Computed values

Calculations on the model's only O atom bonded to two Zn, one Al and one In in the amorphous InGaZn4O7 in a stack of bilayer of a-Al2O3 on top of a-InGaZn4O7 with PBEsol on HSE06 geometries (remark: atoms' shifts narrowly missed their lab check; one small model of the interface) yield an O 1s initial-state CLS with respect to the average line position in the a-InGaZn4O7 interior of 0.22 eV.

With DFT-r2SCAN, we obtain for an O atom (neighbours Ga at 1.89 Å (which has 4 O), In at 2.09 Å (6 O), Zn at 2.18 Å (3 O), In at 2.18 Å (6 O); 2.99 Å from the defect) at interstitial H (charge -1; as H on metal; nearest metals Zn at 1.5 Å, Ga at 2.5 Å, Ga at 2.7 Å, In at 2.9 Å and Ga at 3.0 Å) in non-crystalline InGaZnO4 formed by cooling at 3 kelvin per picosecond (remark: not checked against measurements; a learned potential made the glass; usually not the lowest form at this charge; includes a lasting rearrangement of the glass; without the cell's charged background, about 0.2 eV higher per unit of positive charge; with the core hole its sign may differ) an initial-state oxygen 1s core-electron binding energy minus its mean value in the film without defects of 0.53 eV and an initial-state chemical shift of the O 1s XPS binding energy from the same atom's defect-free value of 0.50 eV.

With DFT-r2SCAN, we obtain for an O atom (bonded to 3 In; 3.37 Å from the defect) at an O vacancy holding one H (charge +1; as H on metal; the missing O was bonded to 4 In; nearest metals In at 2.2 Å, In at 2.2 Å, In at 2.4 Å, In at 2.6 Å and In at 3.6 Å) in amorphous In2O3 (remark: not checked against measurements; a learned potential made the glass; includes a lasting rearrangement of the glass; without the cell's charged background, about 0.2 eV higher per unit of positive charge; with the core hole its sign may differ) an initial-state oxygen 1s core-electron binding energy minus its mean value in the film without defects of -0.71 eV and an initial-state chemical shift of the O 1s XPS binding energy from the same atom's defect-free value of 0.01 eV.

With DFT-r2SCAN, we obtain for an O atom (bonded to 1 In and 3 Ga; 3.56 Å from the defect) at interstitial H (charge -1; as a hydroxyl; nearest metals Ga at 2.4 Å, Ga at 2.7 Å, In at 2.7 Å, Ga at 2.9 Å and Ga at 3.6 Å) in a-In-Ga-O (cation ratio In:Ga = 1:5) (remark: not checked against measurements; a learned potential made the glass; metals trap two of the electrons, and in HSE06 such forms are almost never as stable as charge +1; includes a lasting rearrangement of the glass; without the cell's charged background, about 0.2 eV higher per unit of positive charge; with the core hole its sign may differ) an initial-state oxygen 1s core-electron binding energy minus its mean value in the film without defects of -0.45 eV and an initial-state chemical shift of the O 1s XPS binding energy from the same atom's defect-free value of -0.10 eV.